First-principles data

With r2SCAN meta-GGA, we obtain for LiCuH2 (space group R-3m) an electronic permittivity by r2SCAN of 14.55. With r2SCAN meta-GGA, we obtain for orthorhombic Be₃TeSe₂ (space group Imm2) an electronic permittivity by r2SCAN of 6.09.